First-principles data

## YNi2Ge2 (space group I4/mmm), (100) top surface, current along [010], single crystal with fully diffuse surfaces
r2SCAN + a Boltzmann size-effect model results
remark: not checked against measurements; its bulk resistivity comes from a calculation that missed its lab check
thin-film resistivity at 295 K and 5 nm thickness: 42.6 micro-ohm cm
thin-film resistivity at 295 K and 10 nm thickness: 35.7 micro-ohm cm
thin-film resistivity at 295 K and 20 nm thickness: 32.1 micro-ohm cm

## C49 titanium disilicide (space group Cmcm), (101) top surface, current along [10-1], single crystal with fully diffuse surfaces
r2SCAN + a Boltzmann size-effect model results
remark: not checked against measurements; its bulk resistivity comes from a calculation that missed its lab check
thin-film resistivity at 295 K and 5 nm thickness: 35.0 micro-ohm cm
thin-film resistivity at 295 K and 10 nm thickness: 24.5 micro-ohm cm
thin-film resistivity at 295 K and 20 nm thickness: 18.8 micro-ohm cm